Calculated properties

[r2SCAN] In₂Sc₆O (space group Fm3̄m, no. 225): Sc 3d PDOS per atom integrated over occupied states = 1.8, barycentre of the filled part of the Sc 3d band referenced to the Fermi energy = -1.42 eV, In 5s PDOS per atom integrated over occupied states = 1.2, barycentre of the filled part of the In 5s band referenced to the Fermi energy = -6.13 eV, In 5p PDOS per atom integrated over occupied states = 2.9, barycentre of the filled part of the In 5p band referenced to the Fermi energy = -2.06 eV
[r2SCAN] Ga₄Ir₂RhCa (space group R3̄m, no. 166): Ga 4p PDOS per atom integrated over occupied states = 2.2, barycentre of the filled part of the Ga 4p band referenced to the Fermi energy = -4.04 eV
[r2SCAN] NdAuGe (space group P63mc): Ge 4p PDOS per atom integrated over occupied states = 3.2, barycentre of the filled part of the Ge 4p band referenced to the Fermi energy = -2.88 eV
[r²SCAN+rVV10] Nb3SeI6Br (space group P3m1): Br 4p PDOS per atom integrated over occupied states = 5.4, mean energy of the filled bromine 4p states measured from the valence band edge = -3.33 eV
[r²SCAN+rVV10] GaBaRbTe₃ (space group Cmcm, no. 63): Ga 4p PDOS per atom integrated over occupied states = 1.9, Te 5s PDOS per atom integrated over occupied states = 1.8, mean energy of the filled tellurium 5s states measured from the valence band edge = -10.19 eV, Te 5p PDOS per atom integrated over occupied states = 4.8, mean energy of the filled tellurium 5p states measured from the valence band edge = -1.52 eV
[r²SCAN+U] Mn₅Si₃O₁₂ (space group I4₁/a, no. 88): Mn 3d PDOS per atom integrated over occupied states = 5.0, mean energy of the filled manganese 3d states measured from the valence band edge = -3.10 eV, Si 3p PDOS per atom integrated over occupied states = 0.9, mean energy of the filled silicon 3p states measured from the valence band edge = -5.63 eV, O 2p PDOS per atom integrated over occupied states = 5.2, mean energy of the filled oxygen 2p states measured from the valence band edge = -4.13 eV
[r2SCAN] CrCeNa₂Se₄ (space group P2/m, no. 10): Ce 5d PDOS per atom integrated over occupied states = 1.9, Ce 4f PDOS per atom integrated over occupied states = 1.2, barycentre of the filled part of the Ce 4f band referenced to the Fermi energy = -0.53 eV, Cr 3d PDOS per atom integrated over occupied states = 4.6, barycentre of the filled part of the Cr 3d band referenced to the Fermi energy = -2.72 eV, Se 4p PDOS per atom integrated over occupied states = 4.8
[r²SCAN+rVV10] BiLa₂S (space group R3̄m, no. 166): La 5d PDOS per atom integrated over occupied states = 2.0, La 4f PDOS per atom integrated over occupied states = 0.2, barycentre of the filled part of the La 4f band referenced to the Fermi energy = -1.93 eV, Bi 6s PDOS per atom integrated over occupied states = 1.5, barycentre of the filled part of the Bi 6s band referenced to the Fermi energy = -10.63 eV, Bi 6p PDOS per atom integrated over occupied states = 3.6
[r2SCAN] Y2Ga12Al (space group P4/nbm): Y 4d PDOS per atom integrated over occupied states = 2.1, barycentre of the filled part of the Y 4d band referenced to the Fermi energy = -2.61 eV, Ga 4s PDOS per atom integrated over occupied states = 1.1, barycentre of the filled part of the Ga 4s band referenced to the Fermi energy = -6.53 eV, Ga 4p PDOS per atom integrated over occupied states = 2.1, barycentre of the filled part of the Ga 4p band referenced to the Fermi energy = -3.98 eV
[r2SCAN] Ag2PtO4 (space group C2/m): Ag 4d PDOS per atom integrated over occupied states = 9.6, barycentre of the filled part of the Ag 4d band referenced to the Fermi energy = -2.86 eV, Pt 5d PDOS per atom integrated over occupied states = 7.3, barycentre of the filled part of the Pt 5d band referenced to the Fermi energy = -4.73 eV, O 2p PDOS per atom integrated over occupied states = 4.9, barycentre of the filled part of the O 2p band referenced to the Fermi energy = -3.70 eV
[r²SCAN+rVV10] LiCl3 (space group P21/m): Cl 3p PDOS per atom integrated over occupied states = 5.2, mean energy of the filled chlorine 3p states measured from the valence band edge = -2.04 eV
[r²SCAN+U] MoVLiO₄Cl (space group P2₁/m, no. 11): V 3d PDOS per atom integrated over occupied states = 3.4, mean energy of the filled vanadium 3d states measured from the valence band edge = -1.46 eV, Mo 4d PDOS per atom integrated over occupied states = 3.4, mean energy of the filled molybdenum 4d states measured from the valence band edge = -6.55 eV, O 2p PDOS per atom integrated over occupied states = 4.9, mean energy of the filled oxygen 2p states measured from the valence band edge = -5.09 eV
[r2SCAN] Y₂CSb (space group P6₃/mmc, no. 194): Y 4d PDOS per atom integrated over occupied states = 1.9, C 2p PDOS per atom integrated over occupied states = 3.4, barycentre of the filled part of the C 2p band referenced to the Fermi energy = -1.66 eV, Sb 5s PDOS per atom integrated over occupied states = 1.6, barycentre of the filled part of the Sb 5s band referenced to the Fermi energy = -9.24 eV, Sb 5p PDOS per atom integrated over occupied states = 3.6
[r2SCAN] GaCuMg₁₄ (space group P6̄m2, no. 187): Cu 3d PDOS per atom integrated over occupied states = 9.9, barycentre of the filled part of the Cu 3d band referenced to the Fermi energy = -2.85 eV, Ga 4s PDOS per atom integrated over occupied states = 1.8, barycentre of the filled part of the Ga 4s band referenced to the Fermi energy = -6.11 eV, Ga 4p PDOS per atom integrated over occupied states = 3.6, barycentre of the filled part of the Ga 4p band referenced to the Fermi energy = -2.64 eV
[r2SCAN] InYBa (space group P4/nmm, no. 129): In 5p PDOS per atom integrated over occupied states = 3.2, barycentre of the filled part of the In 5p band referenced to the Fermi energy = -1.09 eV
[r2SCAN] Ga₂AgSc₃ (space group P3̄m1, no. 164): Sc 3d PDOS per atom integrated over occupied states = 1.9, barycentre of the filled part of the Sc 3d band referenced to the Fermi energy = -1.87 eV, Ag 4d PDOS per atom integrated over occupied states = 9.7, barycentre of the filled part of the Ag 4d band referenced to the Fermi energy = -5.41 eV, Ga 4s PDOS per atom integrated over occupied states = 1.3, barycentre of the filled part of the Ga 4s band referenced to the Fermi energy = -6.60 eV
[r2SCAN] rhombohedral ULu₆O₁₂: U 5f PDOS per atom integrated over occupied states = 2.4, mean energy of the filled uranium 5f states measured from the valence band edge = -2.24 eV, O 2p PDOS per atom integrated over occupied states = 4.8, mean energy of the filled oxygen 2p states measured from the valence band edge = -2.22 eV
[r2SCAN] BiPd₂ (space group Cmc2₁, no. 36): Pd 4d PDOS per atom integrated over occupied states = 9.4, barycentre of the filled part of the Pd 4d band referenced to the Fermi energy = -2.79 eV, Bi 6s PDOS per atom integrated over occupied states = 1.7, barycentre of the filled part of the Bi 6s band referenced to the Fermi energy = -11.42 eV, Bi 6p PDOS per atom integrated over occupied states = 3.1, barycentre of the filled part of the Bi 6p band referenced to the Fermi energy = -3.92 eV
[r²SCAN+rVV10] IrTe7Br7 (space group P-1): Br 4p PDOS per atom integrated over occupied states = 5.3, mean energy of the filled bromine 4p states measured from the valence band edge = -2.21 eV
[r2SCAN] Fr4Pd(PO4)2 (space group P-1): Pd 4d PDOS per atom integrated over occupied states = 8.6, mean energy of the filled palladium 4d states measured from the valence band edge = -1.57 eV, P 3p PDOS per atom integrated over occupied states = 1.1, mean energy of the filled phosphorus 3p states measured from the valence band edge = -5.20 eV, O 2p PDOS per atom integrated over occupied states = 5.1, mean energy of the filled oxygen 2p states measured from the valence band edge = -3.08 eV
[r2SCAN] Pt2InGa (space group P21/m): Ga 4s PDOS per atom integrated over occupied states = 1.2, barycentre of the filled part of the Ga 4s band referenced to the Fermi energy = -6.83 eV, Ga 4p PDOS per atom integrated over occupied states = 2.0, barycentre of the filled part of the Ga 4p band referenced to the Fermi energy = -4.14 eV
[r2SCAN] Ni2AgAl3 (space group P4/mmm): Ni 3d PDOS per atom integrated over occupied states = 9.0, barycentre of the filled part of the Ni 3d band referenced to the Fermi energy = -2.47 eV, Ag 4d PDOS per atom integrated over occupied states = 9.7, barycentre of the filled part of the Ag 4d band referenced to the Fermi energy = -6.05 eV, Al 3p PDOS per atom integrated over occupied states = 2.4, barycentre of the filled part of the Al 3p band referenced to the Fermi energy = -4.52 eV
[r²SCAN+U] SrFe2(PO4)2 (space group P21/c): Fe 3d PDOS per atom integrated over occupied states = 6.2, mean energy of the filled iron 3d states measured from the valence band edge = -3.31 eV, P 3p PDOS per atom integrated over occupied states = 1.0, mean energy of the filled phosphorus 3p states measured from the valence band edge = -6.47 eV, O 2p PDOS per atom integrated over occupied states = 5.1, mean energy of the filled oxygen 2p states measured from the valence band edge = -4.24 eV
[r²SCAN+U] CoCaTeO₆ (space group Cc, no. 9): O 2p PDOS per atom integrated over occupied states = 5.0, mean energy of the filled oxygen 2p states measured from the valence band edge = -2.48 eV
[r²SCAN+U] ZnVO₅P (space group C2/c, no. 15): Zn 3d PDOS per atom integrated over occupied states = 9.9, mean energy of the filled zinc 3d states measured from the valence band edge = -6.30 eV, V 3d PDOS per atom integrated over occupied states = 3.1, mean energy of the filled vanadium 3d states measured from the valence band edge = -2.25 eV, P 3p PDOS per atom integrated over occupied states = 1.0, mean energy of the filled phosphorus 3p states measured from the valence band edge = -7.32 eV
[r2SCAN] ZnZr₂Ge₂ (space group C2/m, no. 12): Ge 4p PDOS per atom integrated over occupied states = 3.2, barycentre of the filled part of the Ge 4p band referenced to the Fermi energy = -3.73 eV
[r²SCAN+U+rVV10] Rb2TlVI6 (space group R-3): Rb 4p PDOS per atom integrated over occupied states = 6.0, mean energy of the filled rubidium 4p states measured from the valence band edge = -10.29 eV, Tl 6s PDOS per atom integrated over occupied states = 1.9, mean energy of the filled thallium 6s states measured from the valence band edge = -4.04 eV, Tl 6p PDOS per atom integrated over occupied states = 1.0, V 3d PDOS per atom integrated over occupied states = 3.5
[r2SCAN] GaHg₂NaF₈ (space group P2/m, no. 10): Hg 5d PDOS per atom integrated over occupied states = 9.9, mean energy of the filled mercury 5d states measured from the valence band edge = -3.57 eV, Ga 4s PDOS per atom integrated over occupied states = 0.4, mean energy of the filled gallium 4s states measured from the valence band edge = -5.91 eV, Ga 4p PDOS per atom integrated over occupied states = 0.5, mean energy of the filled gallium 4p states measured from the valence band edge = -3.70 eV
[r2SCAN] Ni2In-type SrF₂ (space group P6₃/mmc, no. 194): F 2p PDOS per atom integrated over occupied states = 5.8, mean energy of the filled fluorine 2p states measured from the valence band edge = -1.63 eV
[r2SCAN] V2NiAu (space group P4/mmm): V 3d PDOS per atom integrated over occupied states = 4.0, barycentre of the filled part of the V 3d band referenced to the Fermi energy = -1.56 eV, Ni 3d PDOS per atom integrated over occupied states = 8.8, barycentre of the filled part of the Ni 3d band referenced to the Fermi energy = -1.96 eV, Au 5d PDOS per atom integrated over occupied states = 9.5, barycentre of the filled part of the Au 5d band referenced to the Fermi energy = -5.82 eV
[r2SCAN] Ga₇Ag₂Pd₂ (space group C2/m, no. 12): Ga 4p PDOS per atom integrated over occupied states = 2.0, barycentre of the filled part of the Ga 4p band referenced to the Fermi energy = -4.26 eV
[r2SCAN] Pd₂NiAs₂ (space group Ibam, no. 72): Ni 3d PDOS per atom integrated over occupied states = 8.8, barycentre of the filled part of the Ni 3d band referenced to the Fermi energy = -2.22 eV, Pd 4d PDOS per atom integrated over occupied states = 9.2, barycentre of the filled part of the Pd 4d band referenced to the Fermi energy = -3.30 eV, As 4s PDOS per atom integrated over occupied states = 1.7, barycentre of the filled part of the As 4s band referenced to the Fermi energy = -11.38 eV